Computed values

| crystal | case | method | remark | smallest principal value of the zero-frequency dielectric tensor | intermediate principal value of the static permittivity tensor | static dielectric constant κ along the highest-permittivity principal axis |
|---|---|---|---|---|---|---|
| BaTiO3 in the perovskite structure with 1 Ca and 1 Zr substituting for Ba and Ti, respectively, per 8 f.u. | single-domain crystal at 0 K modeled by one zero-stress SQS, strain held fixed, space group R3m, pseudocubic lattice constants a ≤ b ≤ c | GGA-PBEsol | the same calculation in r2SCAN+rVV10 missed its lab check; the cell is polar, so this may be a frozen ferroelectric's response | 32.2 | 71.5 | 71.5 |
| a (101) superlattice of rutile TiO2 and GeO2 | 3 and 1 cation planes in turn, stress-free, space group P21/c, the ideal rutile cell's axes, single domain at 0 K and fixed strain | r²SCAN+rVV10 with PBEsol's Born charges and ε∞ | this method missed its lab check; undoped rutile TiO2 comes out much too soft | 52.1 | 84.2 | 112 |
| Ba-substituted perovskite SrTiO3 (4 Ba on Sr sites per 8 formula units) | one quasi-random cell, (111) film at 0% biaxial strain, space group Cc, pseudocubic axes a ≤ b ≤ c, single domain at 0 K and fixed strain | GGA-PBEsol | the same calculation in r2SCAN+rVV10 missed its lab check; for one orientation of the dopants; the cell is polar, so this may be a frozen ferroelectric's response; omits the quantum motion that keeps real SrTiO3 non-polar | 63.3 | 129 | 149 |
| BaTiO3 in the perovskite structure with 1 La and 1 Sc substituting for Ba and Ti, respectively, per 8 f.u. | single-domain crystal at 0 K modeled by one zero-stress SQS, strain held fixed, space group R3m, pseudocubic lattice constants a ≤ b ≤ c | DFT-LDA | the same calculation in r2SCAN+rVV10 missed its lab check; the cell is polar, so this may be a frozen ferroelectric's response | 51.0 | 88.8 | 88.8 |
| anatase TiO2 co-doped with 1 Dy and 1 Ta on Ti sites per 16 formula units | lowest-energy config. found, stress = 0, SG P1, ideal anatase axes, a ≤ b, single domain, const. strain, T = 0 K | GGA-PBEsol | the same calculation in r2SCAN+rVV10 missed its lab check; the cell is polar, so this may be a frozen ferroelectric's response | 27.2 | 57.6 | 66.1 |
| rutile TiO2 supercell (16 formula units) with 2 Y and 1 W substituting for Ti atoms | lowest-energy arrangement identified, unstressed, P1, a ≤ b in the ideal rutile setting, single-domain constant-strain response at 0 K | DFT-LDA | the same calculation in r2SCAN+rVV10 missed its lab check; the rutile cell can't hold a distortion that may lower it; the cell is polar, so this may be a frozen ferroelectric's response; undoped rutile TiO2 comes out much too soft | 100 | 146 | 217 |
| (Al, Nb) co-doped SrZrO3 perovskite (1 Al and 1 Nb on Zr sites per 8 f.u.) | most stable configuration found, fully relaxed (zero stress), space group P-1, a ≤ b ≤ c in pseudocubic setting, single domain, clamped, 0 K | r²SCAN+rVV10 with PBEsol's Born charges and ε∞ | this method missed its lab check | 34.1 | 37.1 | 71.0 |
| (110) SrTiO3/CaTiO3 perovskite SL | layering 2/2 (cation planes), stress-free, SG P-1, pseudocubic frame with a ≤ b, single-domain, 0 K, clamped lattice | DFT-LDA | the same calculation in r2SCAN+rVV10 missed its lab check; functionals disagree over twofold along one direction; omits the quantum motion that keeps real SrTiO3 non-polar | 226 | 258 | 298 |
| KTaO3 (perovskite) | (110) film at +2% biaxial strain, space group Cmm2, pseudocubic axes a ≤ b, single domain at 0 K and fixed strain | r²SCAN+rVV10 with PBEsol's Born charges and ε∞ | this method missed its lab check; the cell is polar, so this may be a frozen ferroelectric's response; the soft mode is very sensitive to the pseudopotentials | 36.2 | 161 | 262 |
| rutile TiO2 with 4 interstitial H and 1 Ti vacancy in 16 formula units | lowest-energy arrangement identified, unstressed, P1, a ≤ b in the ideal rutile setting, single-domain constant-strain response at 0 K | DFT-LDA | the same calculation in r2SCAN+rVV10 missed its lab check; the rutile cell can't hold a distortion that may lower it; functionals disagree over twofold along one direction; the cell is polar, so this may be a frozen ferroelectric's response; undoped rutile TiO2 comes out much too soft | 113 | 142 | 208 |
| perovskite SrZrO3 supercell of 8 formula units with 1 Zr replaced by W and 1 Sr removed | lowest-energy config. found, stress = 0, SG P1, pseudocubic a ≤ b ≤ c, single domain, 0 K, const. strain | r²SCAN+rVV10 with PBEsol's Born charges and ε∞ | this method missed its lab check; the cell is polar, so this may be a frozen ferroelectric's response | 34.2 | 44.9 | 49.9 |
| 2 B_Mg + 1 V_Mg in 16-formula-unit rock-salt MgO | lowest arrangement found, stress-free, space group Fmm2, pseudocubic axes a ≤ b ≤ c, single domain at 0 K and fixed strain | DFT-LDA | the same calculation in r2SCAN+rVV10 missed its lab check; r2SCAN+rVV10 misses the rise in permittivity seen in real (Be,Mg)O films | 8.13 | 8.57 | 11.2 |
| perovskite KTaO3 with 6 Nb for Ta in 8 formula units | one quasi-random cell, stress-free, space group Cm, pseudocubic axes a ≤ b ≤ c, single domain at 0 K and fixed strain | DFT-LDA | the same calculation in r2SCAN+rVV10 missed its lab check; functionals disagree over twofold along one direction; the cell is polar, so this may be a frozen ferroelectric's response; one mode may be slightly unstable; the soft mode is very sensitive to the pseudopotentials | 70.5 | 138 | 179 |
| rutile TiO2 with 1 Zn for Ti and 2 Ta for Ti in 16 formula units | lowest arrangement found, stress-free, space group Cm, the ideal rutile cell's axes a ≤ b, single domain at 0 K and fixed strain | r²SCAN+rVV10 with PBEsol's Born charges and ε∞ | this method missed its lab check; the rutile cell can't hold a distortion that may lower it; functionals disagree on how polar it is; the cell is polar, so this may be a frozen ferroelectric's response; undoped rutile TiO2 comes out much too soft | 145 | 229 | 385 |
| perovskite CaTiO3 supercell of 8 formula units with 1 Ti replaced by W and 1 Ca removed | lowest-energy config. found, stress = 0, SG P1, pseudocubic a ≤ b ≤ c, single domain, 0 K, const. strain | GGA-PBEsol | the same calculation in r2SCAN+rVV10 missed its lab check; the perovskite cell's tilts and polarity may come from its cation order; the cell is polar, so this may be a frozen ferroelectric's response; r2SCAN+rVV10 overestimates undoped CaTiO3's permittivity | 99.9 | 142 | 164 |
| rock-salt-structured SrO with Sr-site Be substitution (2 in 16 f.u.) | single-domain crystal at 0 K modeled by one zero-stress SQS, strain held fixed, space group P-1, pseudocubic lattice constants a ≤ b ≤ c | GGA-PBEsol | the same calculation in r2SCAN+rVV10 missed its lab check | 14.8 | 15.6 | 16.7 |